Calculated properties

the gas-phase reaction Cu(hfac)(vtms) → Cu(vtms) + hfac, hfac: hexafluoroacetylacetonate, vtms: vinyltrimethylsilane, SiC5H12 | CCSD(T)//PBE0-D3(BJ) (remark: not checked against measurements) | molar reaction enthalpy at 298 K: 522.6 kJ mol⁻¹